First-principles data

Formula, System, Theory, Remark, (-2/-3) charge transition level above the VBM of Si0.25Ge0.75 [eV]
Si vacancy near the interface between SiO2 and relaxed Si0.25Ge0.75(001), "1.0 Å into the Si0.25Ge0.75 from interface 1, at a site bonded to 1 Ge + 1 O + 2 Si", HISS, one site in one model; one charge is only metastable; the defect moves or rebonds away from this site; includes a wider rearrangement of the stack; its rebonding leaves an atom further out short of a bond; not converged with the cell's size; the same calculation in HSE06 missed its lab check, 2.44